NaZnAsO4 (I-4), (100) surface, 12.8 Å film / HSE / electron affinity χ 3.72 eV
AgSnCl3 (R-3), (0001) surface, 12.0 Å slab / HSE / electron affinity χ 3.35 eV
Pb3SeTe2 (Pmmn), (010) surface, 12.7 Å film / r²SCAN / electron affinity χ 3.36 eV
InSbTe2 (R3m), (11-20) surface, 4.3 Å slab / GGA-PBEsol / electron affinity χ 3.70 eV